1. α-cristobalite SiO₂(101) surface with a single-silanol density of 4.9 nm⁻², reaction O-H* + Si(OEt)4 → O-Si(OEt)3* + EtOH (first ligand exchange), 1.63 nm² surface cell: transition-state theory on r2SCAN+rVV10 (remark: this method missed its lab check on barriers) log10 k_ads→TS (k in s⁻¹) at 100 °C -3.9, log10 k_ads→TS (k in s⁻¹) at 200 °C -0.4, log10 k_ads→TS (k in s⁻¹) at 300 °C 1.8, log10 k_ads→TS (k in s⁻¹) at 400 °C 3.4
2. titanium disilicide in Fddd, N diffusing interstitially, a < b < c: r2SCAN+rVV10 on rescaled r2SCAN geometries (remark: not checked against measurements) diffusion barrier in the (001) plane without zero-point correction 1.01 eV, migration energy Em within the (001) plane including r2SCAN ZPE 0.97 eV
3. monoclinic gallia, substitutional Pt on the Ga site, energetically preferred configuration in each charge state: DD-r2SCAN (remark: not checked against measurements) relaxation volume in charge state -1 with the Fermi level at the valence band maximum 9.3 Å^3, relaxation volume of the defect with charge -1, electron chemical potential at the CBM 2.1 Å^3, rate of change of the formation energy with equibiaxial tensile strain in (001), charge -1, Fermi level at the top of the valence band -188 meV/%, slope of defect formation energy vs. tensile strain, uniaxial stress along [100], charge -1, Fermi level at the valence band edge 5 meV/%
4. YAl3N4 in Cm, Ni on Al's site, an ordered alloy, on the 2a site with 4 N neighbours at a mean 1.96 Å: HSE06 (remark: this method missed its lab check on levels) zero-phonon line for electron capture in charge state 0 2.68 eV, relaxation energy for electron capture in charge state 0 0.78 eV, average vibrational quantum for electron capture by a centre of charge 0 67 meV, classical barrier height Eb for radiationless electron capture at defect charge 0 1.15 eV, PL band maximum ħω_max for radiative capture of a CBM electron in charge state 0 1.90 eV, emission linewidth at 300 K for electron capture by the 0 charge state 0.58 eV
5. reaction Si(CF₃)Cl₃(g) + e⁻ → Si(CF₃)Cl₂⁺(g) + Cl(g) + 2e⁻: CCSD(T)//ωB97X-D3(BJ) (remark: not checked against measurements) reaction threshold energy from thermochemistry at 0 K 12.99 eV
6. gas-phase dissociative ionization e⁻ + Ru(acac)2 → Ru(acac) + acac⁺ (rearranged) + 2 e⁻, acac: acetylacetonato: r2SCAN-D4//ωB97X-D3(BJ) (remark: not checked against measurements; a ground state's spin is unsure) reaction threshold energy from thermochemistry at 0 K 13.17 eV
7. o-Hf₀.₅Zr₀.₅O₂ (Pca2₁, polar), in-plane lattice fixed to the polar phase's (001) plane at +2% biaxial strain, most stable orientation of this phase, one Hf₁₆Zr₁₆O₆₄ special quasirandom structure: r2SCAN+rVV10 average AIM (Bader) charge of Hf 2.73 e, average AIM (Bader) charge of Zr 2.69 e, average AIM (Bader) charge of O -1.36 e
8. bare copper(111), reaction [C6H6N]* + Hf(MeCp)2Me(OMe) → Me* + [C6H6N]Hf(MeCp)2(OMe) (Hf(MeCp)2Me(OMe) = methoxo(methyl)bis(methylcyclopentadienyl)hafnium) at a full inhibitor layer of aniline (bound by aniline → C6H6N* + ½ H2; 5.4 per nm²), less one molecule per cell,, 1.48 nm² supercell, gas pressure 10 Pa: transition-state theory on r2SCAN+rVV10 (remark: not checked against measurements; a surface atom is drawn up, over an unknown barrier; the separated products may be too high; with estimated vibrations) −kB d ln k_des/d(1/T) of the gaseous product at 250 °C 0.91 eV, log10(A_des / s⁻¹) for the gaseous product at 250 °C 19.6, log10(k_des/s⁻¹) of the gaseous product at 250 °C 10.9
9. diffusion of the N vacancy along the (0001) twin boundary in WC-type TaN: PBEsol (remark: not checked against measurements) migration barrier along [11-20] 4.08 eV, migration barrier along [-1100] 4.08 eV, minimum migration barrier over directions, relative to the bulk value 0.19 eV, migration barrier in the easiest direction minus the bulk's, plus the segregation energy -1.66 eV
10. clean Si(001)-(2×1) under +1.5% biaxial strain, reaction Sn (adatom) + Si (top layer) → Sn (top layer) + Si (adatom) (incorporation of an adatom), 2.44 nm² surface cell: RPBE//r2SCAN+rVV10 (remark: not checked against measurements) incorporation energy (negative if favourable) 0.21 eV
11. Cu_i in amorphous InGaZnO₄, charge state +1, ground-state site in each structural model, averaged over models: r²SCAN (remark: a learned potential made the glass) Cu Bader charge 0.76 e, net magnetic moment (spin) 0 μ_B
12. H-passivated GaP(001) with a 2×2 reconstruction, reaction Zn(CH3)2(g) + H* → ZnCH3* + CH4(g) (exchange with a surface group; the molecule's C atom bonds to the surface group's H atom, and the rest of the molecule stays on the surface) at a surface P atom, one hydrogen bonded to each dimer, in-plane cell area 1.18 nm²: transition-state theory on RPBE//r2SCAN+rVV10 (remark: not checked against measurements) log10(rate/s⁻¹) per free site from the gas at 1 Torr, 400 °C -8.0, log10(rate/s⁻¹) per free site from the gas at 1 Torr, 550 °C -6.2, log10(rate/s⁻¹) per free site from the gas at 1 Torr, 700 °C -4.9
13. CsCl-type AgMg, r2SCAN lattice parameters and atomic positions: HSE06 ρ₀λ figure of merit in the constant-mean-free-path approximation 9.18 ×10⁻¹⁶ Ω m²
14. gas-phase reaction ZrCp(NEtMe)3 → ZrCp(NEtMe)2 + NEtMe: a collision-limit estimate on ωB97M-V//PBE0-D3(BJ) (remark: not checked against measurements) log10 of the upper-bound first-order rate constant (s⁻¹) in the high-pressure limit at 200 °C -17.1, log10 of the upper-bound first-order rate constant (s⁻¹) in the high-pressure limit at 300 °C -10.6, log10 of the upper-bound first-order rate constant (s⁻¹) in the high-pressure limit at 400 °C -6.0
15. Ge in Fd-3m, Frank partial of vacancy type, Burgers vector 1/3⟨111⟩, line along ⟨110⟩, fault plane (111), core structure: 5/7 ring, with every atom fourfold, dipole array with cores 17 Å apart: r²SCAN (remark: this method missed its lab check; the cell has little or no gap, so it may not be converged; the structures' cores lie at unlike spacings) E_core − E_core(lowest structure in r2SCAN) 0.057 eV/Å
16. CH₃NH₂(ads) → CH₃(ads) + NH₂(ads) on mixed-terminated (Co/Si) CoSi₂(110): harmonic transition-state theory on rev-vdW-DF2 (remark: this method missed its lab check on barriers) decadic logarithm of the forward rate coefficient in s⁻¹ at 200 °C -6.5, decadic logarithm of the forward rate coefficient in s⁻¹ at 300 °C -3.1, decadic logarithm of the forward rate coefficient in s⁻¹ at 400 °C -0.6, log10 of the reverse reaction rate per site in s⁻¹ at unit coverages and 300 °C -9.9, log10 of the reactive uptake coefficient per gas-surface collision at T = 300 °C -10.0
17. CH₃OH* → CH₃O* + H* on Ir(111) precovered with 13.6 F/nm², surface cell area 1.03 nm²: harmonic transition-state theory on r2SCAN+rVV10//rev-vdW-DF2 (remark: the same calculation in rev-vdW-DF2 missed its lab check on clean surfaces' barriers) decadic logarithm of the forward rate coefficient in s⁻¹ at 200 °C -4.7, decadic logarithm of the forward rate coefficient in s⁻¹ at 300 °C -1.5, decadic logarithm of the forward rate coefficient in s⁻¹ at 400 °C 0.8, log10 of the reverse reaction rate per site in s⁻¹ at unit coverages and 300 °C 8.4
18. Ru(cymene)(chd) adsorbed on Ru(10-15), chd: 1,3-cyclohexadiene, cymene: p-cymene: detailed balance with unit sticking on r2SCAN+rVV10//rev-vdW-DF2 (remark: the same calculation in rev-vdW-DF2 missed its lab check on binding energies) log10 of the thermal desorption rate constant k_des in s⁻¹ at 200 °C -49.8, log10 of the thermal desorption rate constant k_des in s⁻¹ at 300 °C -37.7, log10 of the thermal desorption rate constant k_des in s⁻¹ at 400 °C -29.3
19. charge-compensated Er-doped tetragonal ZrO₂ (P42/nmc) with Er on 6.25% of cation sites and vacancies on 1.56% of O sites, in-plane lattice fixed to the polar phase's (111) plane at +2% biaxial strain, most stable orientation of this phase, one Zr₃₀Er₂O₆₃ special quasirandom structure: r2SCAN+rVV10 (remark: not checked against measurements; the tetragonal cell is distorted, and is tetragonal only on average) pseudocubic lattice parameter, shortest axis 5.125 Å, second-longest pseudocubic lattice parameter 5.139 Å, largest pseudocubic lattice parameter 5.242 Å
20. bare β-Si3N4(0001), C atom (in CH3; bonded to 3 H, and to Si of the surface; one of 2 alike) of reacted AlMe2Cl (split into Al (on N), 2 × CH3 (on Si) and Cl (on Si)), coverage 0.67 per nm²: r2SCAN on r2SCAN+rVV10 geometries (remark: the surface is metastable, as it has a lower form; other products may be lower) Q_Bader of C (ground state) -0.77 e, Bader charge of C with the core hole (hole charge included) -1.40 e, change in adsorbate Bader electron population from the ground state to the core-hole state (overestimates electron transfer) 0.25
21. CH₃N(CH)CH₂* on Ni(111): r2SCAN+rVV10//rev-vdW-DF2 (remark: the same calculation in rev-vdW-DF2 missed its lab check) ΔE_form with CH₄, NH₃ and H₂ gases as the energy reference 3.35 eV
22. neutral Cr atom interacting with a neutral Br atom in vacuum, lowest-energy state found, with respect to the isolated atoms: scalar-relativistic LDA (remark: not checked against measurements) energy relative to the separated atoms at R = 0.6 Å 779.0 eV, energy relative to the separated atoms at R = 0.7 Å 471.0 eV, energy relative to the separated atoms at R = 0.8 Å 289.9 eV, energy relative to the separated atoms at R = 0.9 Å 178.5 eV, energy relative to the separated atoms at R = 1 Å 111.2 eV, energy relative to the separated atoms at R = 1.1 Å 70.83 eV
23. wurtzite AlN with Gd on 33.3% of the cation sites, (0001) film at +1% biaxial strain, one quasi-random Al32Gd16N48 cell: r²SCAN (remark: not checked against measurements) a 3.389 Å, c-axis length 5.196 Å
24. bare WC(0001), ending in W, reaction SiMe3(NMe2) → SiMe3* + NMe2* (SiMe3(NMe2) = (dimethylamino)trimethylsilane), 0.88 nm² supercell: optB88-vdW//r2SCAN+rVV10 (remark: r2SCAN+rVV10 missed its lab check on barriers; a higher saddle may lie on the way; an unconfirmed saddle) TS energy relative to separated reactants -0.45 eV